Simulation summary

the gas-phase dissociation SbCl3(thf)⁺ → SbCl3 + THF⁺ (thf: tetrahydrofuran) was studied in ωB97M-V//ωB97X-D3(BJ) (remark: not checked against measurements), where its dissociation energy at 0 K equals 0.61 eV.
An O atom (neighbours Zn at 1.96 Å (which has 4 O), In at 2.06 Å (5 O), In at 2.10 Å (5 O); 2.63 Å from the defect) at an O vacancy (charge 0; the missing O was bonded to 2 Ga and 1 Zn; nearest metals Ga at 1.5 Å, Zn at 1.8 Å, In at 2.5 Å, Ga at 3.0 Å and Zn at 3.2 Å) in amorphous In-Ga-Zn oxide (In:Ga:Zn = 2:3:1) was studied in HSE06 on r2SCAN geometries (remark: such values missed their lab check; a learned potential made the glass), where its ¹⁷O quadrupolar coupling constant C_Q equals 4.65 MHz and its quadrupolar asymmetry equals 0.75.
Within optB88-vdW on rev-vdW-DF2 geometries, an ordered monolayer of the amine C8H19N (R-NH2 → RNH2*, R = octyl) on bare CoSi2(111), ending in a Si-Co-Si trilayer (areal density 4.1 nm⁻², 2-molecule supercell) (remark: not checked against measurements; not every molecule is bonded to the surface) is found to have an average reaction energy per adsorbate (uncoated surface and gas as reference, negative = favourable) of -1.56 eV.
Within HSE06-D3(BJ)//r2SCAN+rVV10, the reaction O-H* + O-GaMe2* → (O)2GaMe* + CH4 (later ligand exchange; following O-H* + GaMe3 → O-GaMe2* + CH4; the grafted Ga is bonded to two O of the surface) on monoclinic HfO2(001) hydroxylated to 7.6 bridging OH/nm² (in-plane supercell area of 1.06 nm²) (remark: r2SCAN+rVV10 missed its lab check on barriers; may be largely strain) is found to have a barrier height ΔE‡ of 1.65 eV and a reverse barrier from the adsorbed products of 1.54 eV.
Within HSE, C on the Si site paired with Mg on the Si site in alpha-quartz silicon dioxide [P3221, trigonal] (lowest-energy structure taken separately for each charge) (remark: the supercell may bias an open shell's anisotropy; not checked against measurements) is found to have a CTL (-1/-2) referenced to the valence band edge, cell volume changed hydrostatically by -1.5% of 3.364 eV, a CTL (-1/-2) referenced to the valence band edge, cell volume changed hydrostatically by +1.5% of 3.495 eV, a thermodynamic transition level ε(-1/-2) relative to the valence band maximum under -2% biaxial strain in the (001) plane of 3.256 eV, a thermodynamic transition level ε(-1/-2) relative to the valence band maximum under +2% biaxial strain in the (001) plane of 3.603 eV, a thermodynamic transition level (-1/-2) relative to the valence band maximum, uniaxial stress along [100] giving -1% strain, energetically preferred orientation of 3.364 eV and a thermodynamic transition level (-1/-2) relative to the valence band maximum, uniaxial stress along [100] giving +1% strain, energetically preferred orientation of 3.441 eV.
Within r²SCAN, substitutional Au paired with substitutional In in diamond cubic silicon [Fd-3m, cubic] (lowest-energy structure taken separately for each charge) (remark: the spin is unsure) is found to have an ε(+/0) − E_v of 0.11 eV, a pressure coefficient of ε(+1/0) − E_V of 1 meV/GPa and a ∂(E_CBM − ε(+1/0))/∂P of -19 meV/GPa.
Within PBEsol on r2SCAN+rVV10 geometries, a wurtzite-phase Al0.67Sc0.33N(0001) layer between two molybdenum (110) contacts held at the same potential (8 cation planes thick, ordered alloy with zigzag chains of the rarer cation, bcc Mo strained to fit the film, abrupt single-domain model, with 1/3 N removed and 1/3 O added for each outermost cation at its top interface, at the top electrode) (remark: the same calculation in r2SCAN+rVV10 missed its lab check; includes any change in the interface's bonding) is found to have an n-type SBH difference between polarization states (away from minus toward the electrode) of 0.19 eV.
Within PBE0-D3(BJ) on r2SCAN+rVV10 geometries, the reaction Ge-Ge + HCl → Ge-Cl + H-Ge of one molecule with one Ge-Ge bond in amorphous GeSe (at one 2.59 Å bond picked for a low product, with the attacked Ge bonded to 2 Se and 1 Ge, and the leaving Ge to 3 Se and 1 Ge at angles of 107°, 116° and 122° to the bond) (remark: a learned potential made the glass) is found to have a theoretical Γ-point band gap of the cell before the molecule is introduced of 1.97 eV.
Y on the Ge site in tetragonal germania (charge 0, spin 1/2, about Cs symmetry, nucleus: O with 2 Ge at 1.93 to 1.96 Å and 1 Y at 2.30 Å, with the most spin) was studied in HSE, where its p-orbital spin population in the atom's PAW sphere equals 0.642 electrons.
An O atom (bonded to 2 Ga and 1 Zn; 2.97 Å from the defect) at an O vacancy holding one H (charge -1; as H on metal; the missing O was bonded to 3 Ga; nearest metals Ga at 1.2 Å, Ga at 1.8 Å, Ga at 2.8 Å, Ga at 2.9 Å and Zn at 3.5 Å) in amorphous Ga-Zn oxide (Ga:Zn = 2:1) was studied in LAK on r2SCAN geometries (remark: such values missed their lab check; a learned potential made the glass; metals trap two of the electrons; the sign means little, as η is near 1), where its ¹⁷O quadrupolar coupling constant C_Q equals -3.52 MHz.
Within transition-state theory with Eckart tunneling on r2SCAN-D4//ωB97X-D3(BJ), the gas-phase oxidative addition RuH2(PF3)3 + SiH2Cl2 → RuH2(SiH2Cl)Cl(PF3)3 (remark: the same calculation in ωB97M-V missed its lab check on rates; overstated, as the saddle lies below the reactants; may be far slower at low pressure) is found to have a log₁₀ of the rate coefficient in cm³ molecule⁻¹ s⁻¹ at 100 °C in the high-pressure limit of -12.4, a log₁₀ of the rate coefficient in cm³ molecule⁻¹ s⁻¹ at 200 °C in the high-pressure limit of -13.3, a log₁₀ of the rate coefficient in cm³ molecule⁻¹ s⁻¹ at 300 °C in the high-pressure limit of -13.8 and a log₁₀ of the rate coefficient in cm³ molecule⁻¹ s⁻¹ at 400 °C in the high-pressure limit of -14.2.
Within DD-PBE0 on HSE06 geometries, vanadium on the Si site paired with a F interstitial in 4H-silicon carbide [P63mc, hexagonal] (4H polytype, charge -2, spin 1, on the hexagonal site of Si, about Cs symmetry, nucleus: V with 1 F at 1.92 Å and 4 C at 2.03 to 2.09 Å, part of the defect and with the most spin) is found to have a site spin magnetisation (Voronoi-cell integration) of 1.817 electrons.
B on Al's site next to Ge on Al's site in wurtzite AlN [P63mc] (charge 0, spin 1/2, about C1 symmetry) was studied in DD-PBE0 on HSE06 geometries (remark: this charge is never the stable one), where its total spin population on the Al atoms equals 0.14 electrons, its total spin population on the B atoms equals 0.02 electrons, its total spin population on the Ge atoms equals 0.29 electrons and its total spin population on the N atoms equals 0.55 electrons.
a wurtzite-phase Al0.67Sc0.33N(0001) layer between two tungsten (110) contacts held at the same potential (8 cation planes thick, ordered alloy with zigzag chains of the rarer cation, bcc W strained to fit the film, abrupt single-domain model, polarized from bottom to top, with one N moved from the film's outermost layer into the electrode at the top interface, one per 83 Å², neutral cell) was studied in r2SCAN+rVV10 (remark: not checked against measurements), where its energy change on moving that nitrogen atom into the electrode equals 2.53 eV, its number of electrons accepted from the defect by the atoms of the bottom electrode itself, from Bader charge analysis equals 0.02, its number of electrons donated by the defect to the top electrode's own atoms (Bader analysis) equals -1.17, its Bader atomic charge of the relocated N equals -1.45 e and its distance of the displaced N past the first metallic plane of the electrode equals 0.92 Å.
Within HSE06 on r2SCAN+rVV10 geometries, layered hexagonal Al0.67Sc0.33N co-doped with 4.17 cat% Zn and 4.17 cat% Hf, held flat (stress-free, Al28Sc16Hf2Zn2N48 SQS supercell, one configuration) (remark: not checked against measurements) is found to have a total energy relative to the wurtzite structure of 54.3 meV per formula unit.
N on O's site in Si2N2O [Cmc21] (net spin 1 μB at charge 0 and 0 μB at charge -1) was studied in HSE (remark: such values missed their lab check), where its full width at half maximum of the emission band at 0 K for electron capture at charge 0 equals 0.66 eV and its photoluminescence linewidth at 0 K for recombination of a valence-band hole with the defect in charge state -1 equals 0.61 eV.